DFT results

r2SCANh gives Cu16Si7As2Se23 (P1) a magnetic moment of 0.00 μB per atom.
r²SCAN predicts that ThTaN₃ (R3m) has a magnetic moment of 0.00 μB per atom.